DFT results

[r²SCAN] Rb3NaV2O7 in C2/m, monoclinic: density = 3.61 g/cc, energy relative to competing phases = -9 meV per atom, atomisation energy per atom = 4.96 eV/atom
[r²SCAN] Ti2Ru3Sb2 in R3m, rhombohedral: mean atomic volume = 16.8 Å³ per atom
[r²SCAN] Y2CoRuGa in Imm2, orthorhombic: density = 6.95 g/cc, energy relative to competing phases = 50 meV per atom, atomisation energy per atom = 4.83 eV/atom, electronic DOS g(EF) = 0.64 per eV per atom
[r²SCAN] K2Ta2WO9 in P3m1, trigonal: density = 6.96 g/cc, energy relative to competing phases = 40 meV per atom